Calculated properties

r2SCAN gives Ag3Pt2(CN)7 in P1 (no spin) a formation energy of 0.33 eV per atom.
r2SCAN+rVV10 gives PdCs3ClF4 in Cmcm, no. 63 a volume of 27.3 Å³ per atom.
r2SCAN+D3 predicts that TaAs2S2 in R3m, no. 160 has a density of 6.23 g/cm³, an energy above competing phases of 23 meV/atom and a states at Fermi level of 0.55 per eV per atom.
r2SCAN, of the electrons alone, at long wavelengths gives Be6Li6K8GeF30 in P3, no. 143 a birefringence of 0.011 and a refractive index of 1.310.
r2SCAN predicts that YLiS2 in R-3m, no. 166 has a net magnetic moment of 0.00 μB per atom.
rev-vdW-DF2 gives NaH3Se2 in Cc, no. 9 a formation energy of -0.24 eV per atom.
HSE06 gives Ga2CdSiN4 in I-42m, no. 121 a formation energy of -0.54 eV per atom.
r2SCAN with independent particles and HSE06's gap, where absorption reaches 1 per μm predicts that Sn3O2F2 in P-421c (remark: by direct transitions alone, 0.27 eV above the indirect gap) has a photon energy at which absorption reaches 1 per μm of 3.91 eV.
r2SCAN+rVV10 gives RhAsS in Pmn2_1, no. 31 a net magnetic moment of 0.00 μB per atom.
r2SCAN gives AlInSiS4 in I222, no. 23 a formation energy of -0.89 eV per atom.
r2SCAN+rVV10 predicts that RbBaP in P63/mmc has a volume of 32.0 Å³ per atom.
r2SCAN predicts that TaAlO4 in I4_1md, no. 109 has a mean energy of the longitudinal polar phonons of 83 meV.
r2SCAN gives TlTaO3 in P4/nmm a density of 10.69 g/cm³ and a cohesive energy of 6.10 eV/atom.
r2SCAN gives Au2La in I4/mmm, no. 139 a calculated band gap of 0.00 eV.
r2SCAN gives Li2NpS3 in Cmmm a net magnetic moment of 0.00 μB per atom.
r2SCAN gives OsRuSi2 in P2_1, no. 4 a net magnetic moment of 0.00 μB per atom.